Density: theory against experiment

cotunnite (PbCl2) (Pnma). Calculations give 6.025 g/cm³ with DFT (PBEsol), 5.97 g/cm³ with r2SCAN+rVV10, 5.97 g/cm³ with HSEsol and 5.785 g/cm³ with r2SCAN meta-GGA. In the lab it is 5.85 g/cm³ (293 K), 5.8 g/cm³ (cotunnite) and 5.98 g/cm³ (orthorhombic, 298 K).

InP3O9 (Cc). Calculations give 3.37 g/cm³ with r2SCAN meta-GGA, 3.3 g/cm³ with HSE06 hybrid DFT, 3.227 g/cm³ with DFT (PBE) and 3.47 g/cm³ with r2SCAN+rVV10. Measurements give 3.41 g/cm³ (monoclinic, experimental density) and 3.44 g/cm³ (monoclinic, calculated from lattice parameters).

B13P2 (R-3m). Calculations give 2.497 g/cm³ with r2SCAN meta-GGA. Experiment gives 2.75 g/cm³ (X-ray).

fcc Yb (Fm-3m). Calculations give 7.41 g/cm³ with r2SCAN meta-GGA. Experiment gives 6.9 g/cm³ (298 K, near room temperature) and 6965 kg/m³, or 6.965 g/cm³ (293 K).

H4N2SO2 (Fdd2). Calculations give 1.94 g/cm³ with r2SCAN+rVV10. Measurements give 1.807 g/cm³.

LaCuOS (P4/nmm). Calculations give 6.155 g/cm³ with r2SCAN meta-GGA, 6.15 g/cm³ with r2SCANh, 6.408 g/cm³ with DFT (PBEsol), 6.09 g/cm³ with DFT (PBE) and 6.12 g/cm³ with HSE06 hybrid DFT. In the lab it is 6.14 g/cm³ (measured density).

Fe3P (I-4). Calculations give 7.25 g/cm³ with r2SCAN meta-GGA, 7.37 g/cm³ with DFT (PBE) and 7.723 g/cm³ with DFT (PBEsol). In the lab it is 7.11 g/cm³ (Fe3P type).

MgWO4 (P2/c). Calculations give 6.19 g/cm³ with r2SCAN meta-GGA and 6.25 g/cm³ with r2SCAN+rVV10. Measurements give 6.89 g/cm³.

H2SeO4 (P212121). Calculations give 3.177 g/cm³ with r2SCAN+D3(BJ), 3.11 g/cm³ with r2SCAN+D4 and 3.18 g/cm³ with r2SCAN+rVV10. In the lab it is 2.95 g/cm³ (288 K) and 2.9508 g/cm³ (288 K).

Th2Ni17-type Y2Co17. Calculations give 8.22 g/cm³ with r2SCAN meta-GGA. In the lab it is 8.003 g/cm³ (Th2Ni17 type, X-ray density).

NiAs-type CrSe. Calculations give 5.72 g/cm³ with r2SCAN+rVV10 and 5.65 g/cm³ with r2SCAN meta-GGA. Experiment gives 6.1 g/cm³.

Bi2S3 (Pnma). Calculations give 7.049 g/cm³ with PBE+D3(BJ), 7.34 g/cm³ with DFT (PBEsol), 7.15 g/cm³ with r2SCAN+rVV10, 7.23 g/cm³ with HSE06+D3 and 7.12 g/cm³ with r2SCAN+D4. Measurements give 6.78 g/cm³ (orthorhombic, 298 K) and 6.8081 g/cm³ (bismuthinite, stibnite type, 299 K, X-ray diffraction).

Sc7As3 (I4/mcm). Calculations give 4.29 g/cm³ with r2SCAN meta-GGA. Measurements give 4.31 g/cm³ (tetragonal, X-ray density, X-ray diffraction).

kotulskite (PdTe) (P63/mmc). Calculations give 8.94 g/cm³ with r2SCAN meta-GGA, 9.46 g/cm³ with DFT-LDA, 9.07 g/cm³ with r2SCAN+rVV10, 8.8 g/cm³ with DFT (PBE) and 9.243 g/cm³ with DFT (PBEsol). Measurements give 9.18 g/cm³ (kotulskite, nickeline type).

rock-salt PbSe. Calculations give 8.09 g/cm³ with HSE06 hybrid DFT, 8.619 g/cm³ with DFT-LDA, 7.908 g/cm³ with DFT (PBE), 8.364 g/cm³ with DFT (PBEsol) and 8.06 g/cm³ with r2SCAN meta-GGA. Experiment gives 8.15 g/cm³ (300 K).

alpha-Mg2P2O7 (P21/c). Calculations give 3.09 g/cm³ with r2SCAN meta-GGA. Measurements give 3.058 g/cm³ (monoclinic).